DFT results

[r2SCAN] cubic BN (F-43m) with Zn on 3.12% of the B sites (2.7×10²¹ cm⁻³), periodic array of neutral dopants, at the undoped r2SCAN lattice, no spin-orbit coupling (remark: not checked against measurements; its carriers are neither clearly free nor bound; the valence band edge is ill-defined): calculated average position of the spin-minority impurity-derived gap band with respect to the valence band top = 0.29 eV, calculated lower edge of the minority-spin impurity band in the gap relative to the VBM = 0.16 eV, calculated top of the spin-down (minority) in-gap impurity band, referenced to the valence band top = 0.50 eV, occupation of the minority-spin impurity band in the band gap = 53 %, percentage zinc character of the dopant-induced in-gap band in the minority spin channel = 18 %, contribution from the neighbours of Zn to the impurity band in the band gap (minority spin) = 38 %